First-principles data

According to ωB97M-V/SMD//B3LYP-D4, the fifth transition state in the aqueous cleavage of the Si-N bond of Si(NH2)2(OH)-NHSiH3 (a cluster model of silicon nitride) by acid hydrolysis with H3O⁺ (2 further explicit waters, etchant at 1 mol/L, associative path; at this point: Si-N breaks) has a Si-N Wiberg bond order (bond to the leaving group) of 0.17, an intrinsic atomic orbital charge on the central Si of 1.82 e and an intrinsic atomic orbital charge on the leaving N of -0.98 e.
According to r2SCAN+rVV10//rev-vdW-DF2, the CH3C(O)2CHC(CH3)O/Rh(100) adsorption system (remark: the same calculation in rev-vdW-DF2 missed its lab check) has a formation energy (against CH4(g), H2O(g) and H2(g)) of 4.76 eV.
At the r2SCAN+rVV10 level, the reaction O-AlMe(OH)* + H2O → O-Al(OH)2* + CH4 (co-reactant's ligand exchange; following O-H* + AlMe3 → O-AlMe2* + CH4 and then O-AlMe2* + H2O → O-AlMe(OH)* + CH4; the grafted Al is bonded to one O and one OH of the surface) on (101) surface of α-cristobalite SiO2 with 4.9 Q³ silanols per nm² (1.63 nm² surface cell) shows a highest occupied level of the slab (before the step, relative to vacuum) of -7.00 eV, a lowest unoccupied level of the slab (before the step, relative to vacuum) of -1.47 eV and a change in the cell's outward dipole (at the transition state, from the surface before the step) of 0.02 e Å.
At the hybrid DFT (HSE06) level, N on O's site in HfSiO4 (space group I41/amd) (net spin 0 μB at charge +5 and 1 μB at charge +4, in a metastable form at charge +4) (remark: it has rearranged away from the named sites; the same atoms are lower as another defect; an unsure charge correction) shows a transition level above valence band (+5/+4) of 2.08 eV and a transition level below conduction band (+5/+4) of 5.16 eV.
At the PBEsol ΔSCF on r2SCAN+rVV10 geometries level, a Si atom (bonded to 2 N and 2 C) of intact adsorbed SiMe2(NMe2)2 on am-Al2O3 with a surface F concentration of 7.2 at./nm² (adsorbate coverage of 0.90 per nm²) (remark: not checked against measurements; one small patch, and a learned potential made the glass; the surface is metastable, as it has a lower form) shows a core-level Si 2p3/2 binding-energy shift (relative to Si bonded to 2 N and 2 C in gaseous SiMe2(NMe2)2) of 2.46 eV.
According to PBEsol on rescaled r2SCAN geometries, a free-standing 1.13 nm thick (112) film of NbAs (space group I41md) (10 atomic layers, unlike faces with the top one Nb-terminated, with 3.2 Cl atoms/nm² adsorbed in an ordered layer on the top face) (remark: functionals differ widely on its moments) has a largest atomic magnetic moment of 0.22 μB, a lowest atomic magnetic moment (negative if opposed to the largest) of -0.01 μB and a net sum of the atomic magnetic moments (per 21-atom cell) of 0.33 μB.
According to PBEsol ΔSCF on r2SCAN+rVV10 geometries, a C atom (bonded to H and 2 O) of intact adsorbed HCOOH on fluorinated anatase TiO2(101), with 5.2 terminal F and 5.2 bridging F per nm² (coverage 0.86 per nm²) (remark: its lab check passed, but had no case like this; less sure, as electrons probably drifted into a level that the hole pulls down) has a core-level C 1s binding energy (from the vacuum level of the adsorbate-free surface, calibrated to one measured line) of 295.73 eV.
According to LAK on r2SCAN geometries, a Zn atom (bonded to 5 O; 3.87 Å from the defect) at an O vacancy (charge +2; the missing O was bonded to 1 Ga and 3 Zn; nearest metals Zn at 2.1 Å, Zn at 2.3 Å, Zn at 2.5 Å, Ga at 3.1 Å and Zn at 3.3 Å) in non-crystalline Ga-Zn oxide of metal composition Ga:Zn = 1:2 (remark: such values missed their lab check; a learned potential made the glass; includes a lasting rearrangement of the glass; the sign means little, as η is near 1) has a quadrupole coupling C_Q of ⁶⁷Zn of -23.9 MHz.
According to G0W0@ωB97X-D3(BJ)//ωB97X-D3(BJ), gaseous RuCl(CO)3 (name: tricarbonylchlororuthenium) (remark: not checked against measurements) has a binding energy of occupied level 7 (counted from the highest, with levels of like energy grouped) of 11.0 eV, a binding energy of occupied level 8 (counted from the highest, with levels of like energy grouped) of 11.2 eV, a binding energy of occupied level 9 (counted from the highest, with levels of like energy grouped) of 11.3 eV, a binding energy of occupied level 10 (counted from the highest, with levels of like energy grouped) of 11.4 eV, a binding energy of occupied level 11 (counted from the highest, with levels of like energy grouped) of 11.5 eV and a binding energy of occupied level 12 (counted from the highest, with levels of like energy grouped) of 15.2 eV.
At the RPBE//rev-vdW-DF2 level, the reaction Al(EtCp)(CH3)2* → Al(CH3)2* + (EtCp)* on Al/Ru-terminated RuAl(110) (remark: this method puts whole depositions too far uphill; an adsorbate's ring lies on the surface, and has nearly left its metal) shows a reaction energy (each species adsorbed separately) of -0.70 eV.
At the HISS level, a carbon-on-oxygen substitution (C(O)) in hexagonal La2O3 (space group P-3m1) (N↑ − N↓ equivalent to 0 μB at q = +6 and 1 μB at q = +5, higher-lying local minimum at q = +6) (remark: one charge is never the lowest (negative U); an unsure charge correction; other motions may carry the capture; the carrier moves to other atoms on the way, and a lower barrier may exist; such barriers missed their lab check, and real ones can be far lower) shows a Marcus capture barrier (electron capture at charge +6) of 0.02 eV.
According to r2SCAN on HSE06 geometries, the hydrogen-tantalum pair (H(i)–Ta(Hf)) in ordered Hf0.5Zr0.5O2 (space group Pc) (polar orthorhombic phase, Hf and Zr in alternate (001) planes, charge +1, spin 1/2, about C1 symmetry, nucleus: O with 1 Ta at 2.13 Å, 2 Zr at 2.16 to 2.26 Å, 1 Hf at 2.26 Å and 1 H at 2.43 Å, 2.13 Å from the atom with the most spin) (remark: this charge is never the stable one) has a quadrupole coupling eQVzz/h of ¹⁷O of 0.96 MHz and a net spin on the atom (in its Voronoi cell) of 0.037 electrons.
According to ωB97M-V with measured sublimation enthalpies, the reaction 1/2 [Cu(Me-amd)]2(g) → Cu(s) + 1/2 HMe-amd(g) + 1/2 CH3CHNCH3(g) + 1/2 HCN(g) (HMe-amd: N,N'-dimethylacetamidine, Me-amd: N,N'-dimethylacetamidinate) (remark: this method missed its lab check) has a reaction enthalpy at 298 K of 0.21 eV.
At the ωB97M-V/C-PCM//B3LYP-D4 level, the attack of aqueous F⁻, accompanied by NH4⁺, on SiCN (modeled by the Si(CH3)(NH2)2-NHSiH3 cluster) with rupture of the Si–N bond (1 M pre-complexed etchant, +3 explicit H2O, associative route) (remark: this method missed its lab check; probably overstates the barrier, as another protonated group would leave first; ωB97M-V's Si-N barriers are far below those from measured etch rates) shows a Gibbs energy barrier at 25 °C (largest rise from the reactants or any minimum reached first) of 71.2 kJ/mol and a log10 of the Eyring rate per bond in s⁻¹ (25 °C, 1 mol/L of preassociated etchant) of 0.3.
According to hybrid DFT (HSE06), a near-interface oxygen interstitial in SiO2/4H-SiC(1-100) (located 4.7 Å inside the amorphous SiO2 layer from interface 2, coordinated by 1 O + 1 Si at charge 0 and by 2 Si at charge -2) (remark: one site in one model) has a net spin moment (charge state -2) of 0.00 μB, a length of the O atom's shortest bond, to Si (charge state -2) of 1.610 Å and an intrinsic atomic orbital (IAO) charge of the O atom (charge state -2) of -0.94 e.
At the rev-vdW-DF2 level, the reaction Si3H8* → SiH3SiH2SiH2* + H* on Si-terminated MnP-type RhSi(011) (axes b < a < c) precovered with 4.4 PF3 per nm² (1.58 nm² cell) (remark: the saddle has no imaginary mode on a rigid slab) shows a Si-H distance in the transition state (breaking bond) of 1.65 Å, a net Bader charge on the adsorbate in the transition state of 0.17 e and a zero-point correction to the forward barrier of -0.01 eV.
According to PBEsol + non-self-consistent spin-orbit coupling on rescaled r2SCAN geometries, a free-standing 0.85 nm diameter [2-1-10] nanowire of Al3Ir (space group P63/mmc) (wire stoichiometry Al12Ir4, 16 atoms in the 1D unit cell) (remark: partly reconstructed from the ideal cut) has a density of states at the Fermi level of 0.449 states/(eV atom).
At the harmonic transition-state theory on rev-vdW-DF2 level, the reaction (CH3)2NNH2* → CH3N(CH2)NH2* + H* on Ru(0001) precovered with 2.9 CH2CHCH2 per nm² (1.02 nm² cell) (remark: this method missed its lab check on clean surfaces' barriers; any barrier to entering the layer is left out; may be too fast, as any rise to the separated fragments isn't counted) shows a log10 of the reaction probability per collision from the gas (300 °C, if the layer doesn't block it) of -0.7.
According to hybrid DFT (HSE06), the gallium-fluorine pair (Ga(Sn)–F(O)) in cassiterite (O2Sn) (charge +1, spin 1/2, about Cs symmetry, nucleus: Sn with 6 O at 2.05 to 2.09 Å, 4.86 Å from the atom with the most spin, mean of 2 alike) (remark: the isotropic part lacks core polarization) has an isotropic ¹¹⁹Sn hyperfine coupling a of 12.2 MHz and an axial ¹¹⁹Sn hyperfine coupling b (A∥ = a + 2b) of -0.64 MHz.
At the HISS level, a nickel-on-silicon substitution (Ni(Si)) in sinoite (N2OSi2) (total spin moment of 4 μB in the 0 charge state and 3 μB in the -1 charge state) (remark: the spin is unsure; this method missed its lab check) shows a transition level above valence band (0/-1) of 1.51 eV and a transition level below conduction band (0/-1) of 5.92 eV.
According to r2SCAN on HSE06 geometries, the vacancy-silver pair (V(O)–Ag(Zn)) in OZn (charge +2, spin 1/2, about Cs symmetry, nucleus: O with 3 Zn at 1.94 to 2.00 Å and 1 Ag at 2.04 Å, 2.04 Å from the atom with the most spin, mean of 2 alike) has a quadrupole coupling eQVzz/h of ¹⁷O of -2.03 MHz and a net spin on the atom (in its Voronoi cell) of 0.130 electrons.
According to DD-RSH-CAM, Ni on In's site in InAl3P4 (space group P-43m) (an ordered alloy) (remark: less sure for a partly filled d or f shell; this method missed its lab check) has a transition level above valence band (0/-1) of 0.30 eV and a transition level below conduction band (0/-1) of 2.25 eV.
At the DFT-PBEsol level, the band of the symmetric Mo-N stretch of N bonded to three Ga and Mo (mixed with the Ga-N stretch of N bonded to three Ga and Mo; one mode per cell) at the reacting site after the step MoO2Cl2 → MoO2Cl* + Cl* on bare GaN(10-10) (1.0 nm² supercell) (remark: the product may have lower forms) shows a harmonic wavenumber of 676 cm-1.
According to rev-vdW-DF2, the reaction Nb(CH3)3Cl2* → Nb(CH3)2Cl2* + CH3* on Si-terminated NbSi2(10-12) precovered with 6.5 CH3 per nm² (1.53 nm² cell) (remark: the barrier may be far too high, as the path may not begin at the reactant's lowest pose; the saddle has no imaginary mode on a rigid slab; the surface itself rearranges; the layer rearranges into a higher form than its reference, and a lower one may exist; may include a further rebuilding of the surface) has a Nb-C distance in the transition state (breaking bond) of 3.18 Å, a net Bader charge on the adsorbate in the transition state of -1.35 e and a zero-point correction to the forward barrier of 0.10 eV.
At the DFT (r2SCAN) level, cleavage through a sheet of interstitial H in the (111) plane of C (space group Fd-3m) (1 H per 2 primitive in-plane unit cells (planar density 9.12 × 10¹⁴ cm⁻²), electrically neutral cell, fracture plane between layers initially 1.54 Å apart) (remark: the guests' form in the crystal is probably only metastable; on a k-mesh that may miss the band edges) shows a calculated band gap (at a rigid opening of 2.2 Å) of 0.96 eV.
At the r2SCAN ΔSCF level, an In atom (with a share of the trapped electrons; neighbours O at 2.10, 2.20, 2.33 and 2.42 Å; nearest metal In at 2.78 Å; 1.88 Å from the defect) at an O vacancy (charge 0; the missing O was bonded to 3 In and 1 Ga; nearest metals In at 1.9 Å, In at 2.1 Å, In at 2.3 Å, Ga at 2.9 Å and Zn at 3.3 Å) in amorphous mixed oxide of indium, gallium and zinc in the atomic proportions 3:1:2 (remark: not checked against measurements; a learned potential made the glass) shows a core-level In 3d binding-energy shift (relative to its element's mean in the defect-free film) of -0.25 eV.
At the r2SCAN+rVV10 level, a surface Si atom (bonded to 3 C, and to O of the adsorbate; level with the adsorbate-free surface's top heavy atom; one of 2 alike) beside reacted acetylacetone (enol) (split into C5H7O2 (on C and Si) and H (on C)) on clean 4H-SiC(11-20) surface (adsorbate coverage of 0.93 per nm²) (remark: other products may be lower) shows a shortest bond length Si-C of 1.82 Å, a longest bond length Si-C of 1.94 Å and a bond length Si-O (to the adsorbate) of 1.66 Å.
According to r2SCAN ΔSCF, a Ga atom (neighbours O at 1.77, 1.85, 1.89 and 1.94 Å; nearest metal Ga at 2.79 Å; 2.57 Å from the defect) at an O vacancy (charge +2; the missing O was bonded to 3 Ga; nearest metals Ga at 1.6 Å, Ga at 2.2 Å, Ga at 2.6 Å, Ga at 3.3 Å and Ga at 3.4 Å) in amorphous Ga-Zn oxide (Ga:Zn = 5:1) (remark: not checked against measurements; a learned potential made the glass; includes a lasting rearrangement of the glass; without the cell's charged background, about 0.2 eV higher per unit of positive charge) has a core-level Ga 2p binding-energy shift (relative to its element's mean in the defect-free film) of 0.35 eV.
At the DFT (r2SCAN) level, the Cu_Ta substitutional defect at the (10-12) twin boundary in WC-type TaN (solute swapped for a Ta atom 1.1 Å from the plane of the boundary, one per 0.69 nm² of boundary area) (remark: not checked against measurements) shows a segregation energy from a substitutional site in bulk TaN (negative if bound) of -0.39 eV.
According to rev-vdW-DF2, the band of the antisymmetric W-F stretch of F bonded to W (the higher in wavenumber of 2 such; 2 modes per cell) at the reacting site after the step O-WF5* + H2O → O-WF4(OH)* + HF (earlier: WF6 binds at O-H and loses F as HF) on amorphous InGaZnO4 surface model (OH coverage = 6.9 nm⁻²) (1.2 nm² supercell) (remark: such values missed their lab check in r2SCAN+rVV10; one small patch, and a learned potential made the glass; the product may have lower forms; less sure, as it couples to atoms that were held) has a harmonic wavenumber (intensity-weighted mean) of 550 cm-1.
According to DD-PBE0 on HSE06 geometries, a ruthenium-on-titanium substitution (Ru(Ti)) in tetragonal O3SrTi (charge +1, spin 3/2, about C1 symmetry, nucleus: Ti with 6 O at 1.87 to 2.04 Å, 3.93 Å from the atom with the most spin, mean of 3 alike) (remark: some of the distortion may be the host's own) has a net spin on the atom (in its Voronoi cell) of 0.003 electrons.
At the RPBE//r2SCAN+rVV10 level, the etch reaction ZrF4(s) + 4 iPrOH(g) → Zr(OiPr)4(g) + 4 HF(g) of bulk solid ZrF4 (space group C2/c) (remark: only r2SCAN+rVV10 has a lab check's verdict) shows an overall reaction energy per atom removed of 2.59 eV.